First-principles data

We ran r2SCANh on KHI2 [Pnnm] and found that its ε∞ is 2.77, its frequency of the lowest-lying optic mode at the zone centre is 8 cm-1 and its ω_max(Γ) with LO–TO splitting is 1169 cm-1. We ran DFT (PBEsol) on Cr₂AlB₂ MAB phase and found that its volumetric mass density is 5.48 g/cm3, its energy above the lowest-energy combination of other phases is -11 meV per atom and its N(EF) is 0.45 per eV per atom. We ran r2SCAN+DMFT at 600 K with U = 5 eV and no U on the anions on TiTaO₄ [P2₁/c, #14] (u: 5.0, double counting: following, bands: r2scan, kelvin: 600, wavelength: 5000) and found that its DMFT reflectance at 5000 nm is 23 %, its DMFT absorption coefficient at 5000 nm is 0.0 per μm, its E(α = 5 μm⁻¹) in DMFT (insulator) is 1.0 eV and its DMFT-calculated solar absorptivity of the insulator at a film thickness of 200 nm is 57 %. We ran r2SCAN meta-GGA on LaCu₂Al₃ [P6/mmm, #191] and found that its ρph(300 K) along the best-conducting direction (r2SCAN) is 16.21 micro-ohm cm, its ρ_max/ρ_min over crystal directions in r2SCAN is 1.00, its electrical resistivity due to phonon scattering at 77 K, calculated with Ziman's formula and the r2SCAN functional is 2.61 micro-ohm cm, its r2SCAN phonon-limited TCR at 300 K is 0.367 % per K, its electron momentum relaxation time at 300 K (Drude model) is 15.1 fs and its Drude plasma frequency calculated with r2SCAN is 4.46 eV. We ran r2SCANh on HgSi₂O₅ [P2₁/c, #14] (remark: without LO-TO splitting) and found that its top zone-centre optical mode is 1224 cm-1. When a (100)-oriented surface of Ag₂CuTaTe₄ [P4̄2m, #111] is calculated with r2SCAN meta-GGA (remark: may be polar), the surface energy is 0.41 J/m². We ran r2SCAN+D4, from the optical spectrum on Hg₉Al₂Ge₄F₂₄ [P3̄, #147] and found that its plasma frequency ωp of the free electrons is 4.75 eV. When NaAlTe₂ [Ibam, #72] is calculated with DD-RSH-CAM with spin-orbit coupling, the computed band-gap energy is 2.22 eV. We ran r2SCAN meta-GGA on Ba₂HfTiO₆ [P4/mmm, #123] and found that its net magnetization is 0.00 μB per atom. We ran r2SCAN meta-GGA on K₂Nb₂MoSi₆N₁₂ [P6̄2m, #189] and found that its shear modulus is 89 GPa and its Young modulus is 224 GPa. We ran r2SCAN meta-GGA on Sm₃BiO₃ [P4₂/mnm, #136] and found that its shear modulus is 42 GPa and its Young modulus is 110 GPa. We ran r2SCAN, at 300 K with vibrations on Ru9Pd7As48 [R-3] and found that its equilibrium volume at 300 K (r2SCAN + phonons) is 19.63 Å3/atom.